Relaxed structures from a DFT study of N2O adsorbed on Mo(110) precovered with 10.7 CO per nm²

They can include metastable forms and reference structures, such as a clean host or a free molecule. Learned potentials proposed many of the starting structures, and made any amorphous part.

A slab (C12Mo64N2O13), relaxed in rev-vdW-DF2 with the first 32 atoms held:
91
Lattice="10.9074 0 0 -3.6358 10.2836 0 0 0 25" pbc="T T F"
Mo 0 0 6
Mo 2.727 0 6
Mo 5.454 0 6
Mo 8.181 0 6
Mo -0.909 2.571 6
Mo 1.818 2.571 6
Mo 4.545 2.571 6
Mo 7.272 2.571 6
Mo -1.818 5.142 6
Mo 0.909 5.142 6
Mo 3.636 5.142 6
Mo 6.363 5.142 6
Mo -2.727 7.713 6
Mo 0 7.713 6
Mo 2.727 7.713 6
Mo 5.454 7.713 6
Mo 0.909 1.285 8.226
Mo 3.636 1.285 8.226
Mo 6.363 1.285 8.226
Mo 9.089 1.285 8.226
Mo 0 3.856 8.226
Mo 2.727 3.856 8.226
Mo 5.454 3.856 8.226
Mo 8.181 3.856 8.226
Mo -0.909 6.427 8.226
Mo 1.818 6.427 8.226
Mo 4.545 6.427 8.226
Mo 7.272 6.427 8.226
Mo -1.818 8.998 8.226
Mo 0.909 8.998 8.226
Mo 3.636 8.998 8.226
Mo 6.363 8.998 8.226
Mo 2.72 0.002 10.428
Mo 7.255 2.538 10.421
Mo 1.82 2.573 10.445
Mo 4.521 2.582 10.423
Mo 6.367 5.151 10.443
Mo 0.015 7.719 10.423
Mo 2.736 7.711 10.449
Mo 4.563 10.262 10.443
Mo 5.461 0.017 10.461
Mo -0.891 2.565 10.456
Mo -1.816 5.134 10.462
Mo 0.911 5.128 10.482
Mo 3.635 5.149 10.455
Mo 5.456 7.71 10.465
Mo 8.183 7.699 10.471
Mo -3.634 10.274 10.462
Mo 6.357 1.323 12.591
Mo 5.487 3.851 12.62
Mo 8.186 3.882 12.602
Mo 0.93 1.315 12.686
Mo 3.671 1.325 12.678
Mo 9.092 1.335 12.676
Mo 2.747 3.886 12.703
Mo -0.929 6.406 12.659
Mo 4.555 6.446 12.715
Mo 1.818 6.461 12.69
Mo -1.788 8.972 12.687
Mo 0.908 9.018 12.679
Mo 3.648 9.032 12.678
Mo 6.384 9.031 12.714
Mo 0.075 3.84 12.773
Mo 7.219 6.48 12.779
N 8.553 5.353 13.908
C 8.304 2.131 14.366
C 0.107 9.627 14.45
C 2.861 9.832 14.369
C 1.036 7.042 14.479
C 3.829 7.051 14.519
C 5.633 9.693 14.488
C 0.408 1.731 14.613
C 3.418 2.013 14.578
O -0.49 4.406 14.608
C 2.315 4.531 14.584
C 6.543 6.969 14.627
C -2.521 9.186 14.575
C 5.491 4.09 14.663
N -1.293 5.574 14.684
O 8.017 2.408 15.463
O 2.68 10.209 15.461
O 0.842 7.159 15.616
O -0.018 9.728 15.603
O 5.461 9.849 15.629
O 0.25 1.875 15.748
O 3.387 2.155 15.727
O 2.224 4.682 15.727
O 3.664 7.234 15.655
O -2.684 9.227 15.721
O 5.524 4.195 15.808
O 6.441 7.049 15.777

A slab (C12Mo64N2O13), relaxed in rev-vdW-DF2 with the first 32 atoms held:
91
Lattice="10.9074 0 0 -3.6358 10.2836 0 0 0 25" pbc="T T F"
Mo 0 0 6
Mo 2.727 0 6
Mo 5.454 0 6
Mo 8.181 0 6
Mo -0.909 2.571 6
Mo 1.818 2.571 6
Mo 4.545 2.571 6
Mo 7.272 2.571 6
Mo -1.818 5.142 6
Mo 0.909 5.142 6
Mo 3.636 5.142 6
Mo 6.363 5.142 6
Mo -2.727 7.713 6
Mo 0 7.713 6
Mo 2.727 7.713 6
Mo 5.454 7.713 6
Mo 0.909 1.285 8.226
Mo 3.636 1.285 8.226
Mo 6.363 1.285 8.226
Mo 9.089 1.285 8.226
Mo 0 3.856 8.226
Mo 2.727 3.856 8.226
Mo 5.454 3.856 8.226
Mo 8.181 3.856 8.226
Mo -0.909 6.427 8.226
Mo 1.818 6.427 8.226
Mo 4.545 6.427 8.226
Mo 7.272 6.427 8.226
Mo -1.818 8.998 8.226
Mo 0.909 8.998 8.226
Mo 3.636 8.998 8.226
Mo 6.363 8.998 8.226
Mo 2.749 0.021 10.432
Mo 1.823 2.59 10.419
Mo 0.008 7.714 10.429
Mo 5.426 7.721 10.437
Mo -3.633 10.28 10.414
Mo 4.554 10.256 10.427
Mo 7.262 2.547 10.46
Mo -0.904 2.581 10.459
Mo 4.52 2.588 10.464
Mo -1.814 5.131 10.48
Mo 0.912 5.123 10.483
Mo 3.635 5.143 10.468
Mo 6.367 5.163 10.495
Mo -2.722 7.709 10.477
Mo 2.727 7.699 10.471
Mo 1.843 10.281 10.455
Mo 0.898 1.256 12.618
Mo 3.621 1.274 12.585
Mo 6.388 1.282 12.593
Mo 9.094 1.268 12.624
Mo 0.033 3.771 12.672
Mo 5.469 3.81 12.696
Mo 8.23 3.868 12.707
Mo -0.94 6.36 12.663
Mo 1.795 6.463 12.72
Mo 7.194 6.531 12.652
Mo -1.848 8.952 12.684
Mo 0.878 9.025 12.672
Mo 3.649 9.025 12.704
Mo 6.341 8.973 12.677
Mo 2.684 3.834 12.796
Mo 4.529 6.42 12.803
N 8.408 5.531 13.924
C 6.413 3.11 14.346
O -1.167 3.889 14.334
C 3.659 3.026 14.418
C 0.879 7.16 14.414
C 0.158 9.882 14.367
C 1.715 4.46 14.49
C 5.561 5.746 14.451
C 3.552 7.033 14.512
C 3.028 9.82 14.462
N -1.418 5.347 14.642
C -2.21 8.355 14.599
C 1.048 1.175 14.662
C 9.044 1.412 14.679
C 5.896 8.893 14.673
O 3.87 2.741 15.532
O 6.693 2.905 15.463
O 0.602 7.305 15.537
O -0.017 10.16 15.488
O 1.408 4.577 15.607
O 5.883 5.634 15.569
O 2.842 10.125 15.571
O 3.373 7.166 15.657
O -2.31 8.075 15.716
O 1.106 1.183 15.812
O 9.026 1.46 15.825
O 5.763 8.814 15.817

A slab (C12Mo64N2O13), relaxed in rev-vdW-DF2 with the first 32 atoms held:
91
Lattice="10.9074 0 0 -3.6358 10.2836 0 0 0 25" pbc="T T F"
Mo 0 0 6
Mo 2.727 0 6
Mo 5.454 0 6
Mo 8.181 0 6
Mo -0.909 2.571 6
Mo 1.818 2.571 6
Mo 4.545 2.571 6
Mo 7.272 2.571 6
Mo -1.818 5.142 6
Mo 0.909 5.142 6
Mo 3.636 5.142 6
Mo 6.363 5.142 6
Mo -2.727 7.713 6
Mo 0 7.713 6
Mo 2.727 7.713 6
Mo 5.454 7.713 6
Mo 0.909 1.285 8.226
Mo 3.636 1.285 8.226
Mo 6.363 1.285 8.226
Mo 9.089 1.285 8.226
Mo 0 3.856 8.226
Mo 2.727 3.856 8.226
Mo 5.454 3.856 8.226
Mo 8.181 3.856 8.226
Mo -0.909 6.427 8.226
Mo 1.818 6.427 8.226
Mo 4.545 6.427 8.226
Mo 7.272 6.427 8.226
Mo -1.818 8.998 8.226
Mo 0.909 8.998 8.226
Mo 3.636 8.998 8.226
Mo 6.363 8.998 8.226
Mo 10.878 0.004 10.425
Mo -0.893 2.574 10.426
Mo 1.817 2.571 10.434
Mo 7.276 2.574 10.41
Mo 1.831 10.264 10.448
Mo 4.54 2.551 10.464
Mo 0.922 5.116 10.474
Mo 3.632 5.138 10.462
Mo 6.365 5.149 10.456
Mo -1.812 5.166 10.459
Mo 0.016 7.691 10.475
Mo 2.72 7.701 10.472
Mo 5.446 7.706 10.455
Mo 8.142 7.743 10.455
Mo -0.904 10.272 10.483
Mo 4.544 10.276 10.462
Mo 3.639 1.265 12.628
Mo 0.906 1.37 12.633
Mo 8.187 3.816 12.628
Mo 0.047 3.884 12.646
Mo -0.986 6.46 12.57
Mo -1.827 9.021 12.603
Mo 6.33 1.224 12.667
Mo 9.064 1.289 12.673
Mo 2.824 3.801 12.7
Mo 5.501 3.841 12.694
Mo 4.573 6.438 12.697
Mo 7.295 6.455 12.704
Mo 3.628 8.976 12.712
Mo 6.382 9.043 12.701
Mo 1.816 6.331 12.808
Mo 0.887 8.944 12.79
O 0.189 5.523 13.842
C 9.2 3.427 14.332
C -0.255 9.78 14.302
C 3.654 3.023 14.395
C 6.479 3.351 14.422
C 2.645 5.593 14.523
C 5.383 5.906 14.48
C 7.339 8.808 14.464
C 6.252 0.57 14.602
C 9.238 0.706 14.622
C 1.054 1.697 14.649
N 8.184 6.14 14.591
C 1.465 8.098 14.566
C 4.304 8.425 14.551
O 9.59 3.45 15.434
O -0.559 10.016 15.414
O 3.864 2.727 15.506
O 6.689 3.246 15.566
O 5.589 5.79 15.621
O 7.68 8.77 15.579
O 6.174 0.398 15.743
O 2.764 5.419 15.667
N 8.506 6.089 15.666
O 1.523 7.922 15.713
O 4.461 8.312 15.697
O 9.254 0.584 15.77
O 1.109 1.842 15.789

A slab (C12Mo64N2O13), relaxed in rev-vdW-DF2 with the first 32 atoms held:
91
Lattice="10.9074 0 0 -3.6358 10.2836 0 0 0 25" pbc="T T F"
Mo 0 0 6
Mo 2.727 0 6
Mo 5.454 0 6
Mo 8.181 0 6
Mo -0.909 2.571 6
Mo 1.818 2.571 6
Mo 4.545 2.571 6
Mo 7.272 2.571 6
Mo -1.818 5.142 6
Mo 0.909 5.142 6
Mo 3.636 5.142 6
Mo 6.363 5.142 6
Mo -2.727 7.713 6
Mo 0 7.713 6
Mo 2.727 7.713 6
Mo 5.454 7.713 6
Mo 0.909 1.285 8.226
Mo 3.636 1.285 8.226
Mo 6.363 1.285 8.226
Mo 9.089 1.285 8.226
Mo 0 3.856 8.226
Mo 2.727 3.856 8.226
Mo 5.454 3.856 8.226
Mo 8.181 3.856 8.226
Mo -0.909 6.427 8.226
Mo 1.818 6.427 8.226
Mo 4.545 6.427 8.226
Mo 7.272 6.427 8.226
Mo -1.818 8.998 8.226
Mo 0.909 8.998 8.226
Mo 3.636 8.998 8.226
Mo 6.363 8.998 8.226
Mo 5.447 0.022 10.42
Mo 6.325 5.17 10.447
Mo 8.159 7.704 10.446
Mo -0.911 10.28 10.441
Mo 7.261 10.274 10.421
Mo -0.881 2.575 10.458
Mo 1.829 2.565 10.454
Mo 4.541 2.572 10.453
Mo 7.297 2.583 10.474
Mo 0.939 5.133 10.45
Mo 3.641 5.134 10.468
Mo -1.805 5.154 10.476
Mo -0.009 7.704 10.476
Mo 2.754 7.736 10.455
Mo 5.466 7.692 10.46
Mo 4.55 10.272 10.479
Mo 8.129 3.878 12.559
Mo -0.913 6.431 12.603
Mo -1.818 9.017 12.649
Mo 3.611 8.978 12.608
Mo 6.345 1.24 12.696
Mo 0.982 1.278 12.686
Mo 3.635 1.268 12.685
Mo -0.022 3.809 12.667
Mo 2.718 3.839 12.707
Mo 5.476 3.83 12.716
Mo 1.766 6.357 12.704
Mo 7.321 6.442 12.722
Mo 0.874 8.943 12.679
Mo 6.332 8.974 12.681
Mo 9.131 1.286 12.763
Mo 4.531 6.415 12.763
O 9.386 3.125 13.855
C 1.003 5.373 14.312
C 6.903 0.321 14.414
C 6.359 3.079 14.405
C 5.488 5.621 14.419
C 3.548 7.103 14.426
C 9.691 0.636 14.605
C 4.13 0.856 14.618
C 1.203 1.962 14.59
C 3.418 3.665 14.621
N 8.301 6.104 14.55
C 0.764 8.241 14.585
C 6.372 8.298 14.599
C -1.907 9.33 14.673
O 0.681 5.064 15.405
O 6.698 2.964 15.518
O 3.405 10.241 15.515
O 5.706 5.508 15.564
N 8.668 5.971 15.608
O 3.332 7.304 15.555
O 1.228 2.19 15.725
O 0.662 8.012 15.716
O 6.357 8.092 15.738
O 9.815 0.573 15.754
O 4.253 0.764 15.765
O 3.607 3.677 15.761
O -1.929 9.421 15.822

A slab (C12Mo64N2O13), relaxed in rev-vdW-DF2 with the first 32 atoms held:
91
Lattice="10.9074 0 0 -3.6358 10.2836 0 0 0 25" pbc="T T F"
Mo 0 0 6
Mo 2.727 0 6
Mo 5.454 0 6
Mo 8.181 0 6
Mo -0.909 2.571 6
Mo 1.818 2.571 6
Mo 4.545 2.571 6
Mo 7.272 2.571 6
Mo -1.818 5.142 6
Mo 0.909 5.142 6
Mo 3.636 5.142 6
Mo 6.363 5.142 6
Mo -2.727 7.713 6
Mo 0 7.713 6
Mo 2.727 7.713 6
Mo 5.454 7.713 6
Mo 0.909 1.285 8.226
Mo 3.636 1.285 8.226
Mo 6.363 1.285 8.226
Mo 9.089 1.285 8.226
Mo 0 3.856 8.226
Mo 2.727 3.856 8.226
Mo 5.454 3.856 8.226
Mo 8.181 3.856 8.226
Mo -0.909 6.427 8.226
Mo 1.818 6.427 8.226
Mo 4.545 6.427 8.226
Mo 7.272 6.427 8.226
Mo -1.818 8.998 8.226
Mo 0.909 8.998 8.226
Mo 3.636 8.998 8.226
Mo 6.363 8.998 8.226
Mo 2.72 0.003 10.43
Mo 7.254 2.536 10.42
Mo 1.819 2.572 10.444
Mo 4.521 2.581 10.424
Mo 6.366 5.151 10.443
Mo 0.014 7.718 10.422
Mo 2.735 7.709 10.449
Mo 4.562 10.26 10.443
Mo 5.459 0.015 10.461
Mo -0.892 2.562 10.455
Mo 0.91 5.126 10.481
Mo 3.634 5.147 10.455
Mo 9.091 5.133 10.462
Mo 5.455 7.708 10.466
Mo 8.182 7.698 10.471
Mo 7.273 10.273 10.463
Mo 6.352 1.318 12.591
Mo 5.48 3.841 12.618
Mo 8.182 3.876 12.6
Mo 0.922 1.309 12.688
Mo 3.66 1.314 12.679
Mo 9.088 1.33 12.676
Mo 2.743 3.882 12.702
Mo -0.934 6.402 12.66
Mo 4.551 6.441 12.715
Mo 1.814 6.457 12.69
Mo -1.794 8.962 12.687
Mo 0.904 9.013 12.679
Mo 3.645 9.028 12.678
Mo 6.381 9.024 12.714
Mo 0.072 3.835 12.772
Mo 7.214 6.472 12.78
N 8.55 5.345 13.908
C 8.285 2.12 14.362
C 0.1 9.618 14.45
C 2.852 9.828 14.366
C 1.029 7.037 14.478
C 3.819 7.048 14.516
C 5.619 9.663 14.49
C 0.346 1.7 14.604
C 3.31 1.982 14.571
O -0.493 4.396 14.608
C 2.309 4.535 14.581
C 6.524 6.924 14.633
C -2.533 9.15 14.576
C 5.442 4.029 14.666
N -1.295 5.565 14.683
O 7.992 2.395 15.458
O 2.669 10.203 15.459
O 0.834 7.153 15.615
O -0.026 9.714 15.604
O 5.443 9.815 15.632
O 0.172 1.834 15.738
O 3.245 2.116 15.72
O 2.218 4.688 15.723
O 3.651 7.233 15.652
O -2.696 9.184 15.722
O 5.453 4.111 15.814
O 6.421 6.992 15.783

A slab (C12Mo64N2O13), relaxed in rev-vdW-DF2 with the first 32 atoms held:
91
Lattice="10.9074 0 0 -3.6358 10.2836 0 0 0 25" pbc="T T F"
Mo 0 0 6
Mo 2.727 0 6
Mo 5.454 0 6
Mo 8.181 0 6
Mo -0.909 2.571 6
Mo 1.818 2.571 6
Mo 4.545 2.571 6
Mo 7.272 2.571 6
Mo -1.818 5.142 6
Mo 0.909 5.142 6
Mo 3.636 5.142 6
Mo 6.363 5.142 6
Mo -2.727 7.713 6
Mo 0 7.713 6
Mo 2.727 7.713 6
Mo 5.454 7.713 6
Mo 0.909 1.285 8.226
Mo 3.636 1.285 8.226
Mo 6.363 1.285 8.226
Mo 9.089 1.285 8.226
Mo 0 3.856 8.226
Mo 2.727 3.856 8.226
Mo 5.454 3.856 8.226
Mo 8.181 3.856 8.226
Mo -0.909 6.427 8.226
Mo 1.818 6.427 8.226
Mo 4.545 6.427 8.226
Mo 7.272 6.427 8.226
Mo -1.818 8.998 8.226
Mo 0.909 8.998 8.226
Mo 3.636 8.998 8.226
Mo 6.363 8.998 8.226
Mo 10.896 0.008 10.417
Mo 1.807 2.579 10.417
Mo 3.624 5.15 10.418
Mo 5.442 7.721 10.418
Mo 2.727 0 10.487
Mo -0.906 2.569 10.457
Mo 4.545 2.571 10.488
Mo 7.291 2.557 10.458
Mo -1.798 5.128 10.458
Mo 0.912 5.139 10.458
Mo 6.362 5.142 10.488
Mo -2.727 7.713 10.488
Mo 0.02 7.698 10.457
Mo 2.731 7.71 10.457
Mo 1.838 10.27 10.457
Mo 4.548 10.281 10.458
Mo 3.609 1.304 12.625
Mo 5.427 3.875 12.625
Mo 7.245 6.446 12.625
Mo -1.844 9.017 12.624
Mo 0.911 1.284 12.658
Mo 6.369 1.28 12.684
Mo 9.108 1.272 12.71
Mo 0.019 3.843 12.71
Mo 2.729 3.854 12.661
Mo 8.187 3.852 12.684
Mo -0.902 6.423 12.684
Mo 1.838 6.413 12.711
Mo 4.547 6.426 12.661
Mo 0.918 8.992 12.681
Mo 3.656 8.984 12.711
Mo 6.365 8.997 12.661
C 5.418 1.952 14.339
C 7.237 4.524 14.338
C -1.852 7.096 14.339
C -0.039 9.666 14.325
C 8.422 1.753 14.567
C -0.663 4.329 14.568
C 1.156 6.899 14.569
C 2.971 9.466 14.569
C 0.676 1.45 14.682
C 2.523 3.998 14.697
C 4.34 6.573 14.694
C 6.163 9.144 14.696
O 5.047 2.215 15.421
O 6.864 4.787 15.42
O -2.223 7.361 15.42
O -0.415 9.93 15.407
O 8.232 1.887 15.706
O -0.853 4.464 15.706
O 0.964 7.037 15.706
O 2.776 9.601 15.706
O 0.591 1.508 15.832
O 2.45 4.049 15.846
O 4.269 6.624 15.844
O 6.093 9.197 15.846
O 2.932 1.353 18.016
N 2.262 0.376 18.126
N -2.013 9.727 18.223

A slab (C12Mo64N2O13), relaxed in rev-vdW-DF2 with the first 32 atoms held:
91
Lattice="10.9074 0 0 -3.6358 10.2836 0 0 0 25" pbc="T T F"
Mo 0 0 6
Mo 2.727 0 6
Mo 5.454 0 6
Mo 8.181 0 6
Mo -0.909 2.571 6
Mo 1.818 2.571 6
Mo 4.545 2.571 6
Mo 7.272 2.571 6
Mo -1.818 5.142 6
Mo 0.909 5.142 6
Mo 3.636 5.142 6
Mo 6.363 5.142 6
Mo -2.727 7.713 6
Mo 0 7.713 6
Mo 2.727 7.713 6
Mo 5.454 7.713 6
Mo 0.909 1.285 8.226
Mo 3.636 1.285 8.226
Mo 6.363 1.285 8.226
Mo 9.089 1.285 8.226
Mo 0 3.856 8.226
Mo 2.727 3.856 8.226
Mo 5.454 3.856 8.226
Mo 8.181 3.856 8.226
Mo -0.909 6.427 8.226
Mo 1.818 6.427 8.226
Mo 4.545 6.427 8.226
Mo 7.272 6.427 8.226
Mo -1.818 8.998 8.226
Mo 0.909 8.998 8.226
Mo 3.636 8.998 8.226
Mo 6.363 8.998 8.226
Mo 2.73 0.003 10.434
Mo 5.474 0.032 10.44
Mo 4.533 2.589 10.412
Mo 3.642 5.133 10.426
Mo 6.349 5.151 10.411
Mo -2.72 7.713 10.447
Mo -0.89 2.555 10.452
Mo 1.814 2.57 10.451
Mo 7.278 2.573 10.483
Mo 9.085 5.127 10.465
Mo 0.918 5.16 10.487
Mo -0.013 7.724 10.468
Mo 2.723 7.696 10.482
Mo 5.46 7.714 10.451
Mo -3.629 10.275 10.457
Mo 4.565 10.265 10.453
Mo 3.653 1.283 12.632
Mo 6.33 1.286 12.606
Mo 5.454 3.845 12.642
Mo 8.145 3.854 12.62
Mo 1.868 6.404 12.632
Mo 7.278 6.405 12.65
Mo 0.926 1.275 12.712
Mo 9.094 1.276 12.672
Mo -0.003 3.856 12.69
Mo 2.744 3.857 12.679
Mo -0.913 6.417 12.699
Mo 4.553 6.419 12.67
Mo 0.881 8.948 12.679
Mo -1.86 9.03 12.684
Mo 3.615 8.989 12.703
Mo 6.361 8.981 12.71
C -0.161 7.98 14.071
C 8.141 1.918 14.333
C -0.93 4.377 14.41
C 2.668 9.642 14.377
C 0.222 1.797 14.546
C 5.58 9.469 14.527
C 2.124 4.233 14.572
C -2.464 9.369 14.597
C 3.417 1.329 14.671
C 5.325 3.806 14.686
C 7.37 6.372 14.698
C 4.413 6.715 14.689
O -0.65 7.113 14.818
O 7.78 2.153 15.423
O -1.28 4.486 15.518
O 2.374 9.973 15.461
O 0.03 1.905 15.688
O 1.944 4.327 15.716
O -2.582 9.421 15.748
O 5.386 9.616 15.665
O 3.332 1.331 15.82
O 5.281 3.786 15.837
O 7.409 6.365 15.848
O 4.451 6.798 15.838
O 1.809 7.174 15.943
N 1.084 6.779 16.804
N 0.391 6.399 17.613
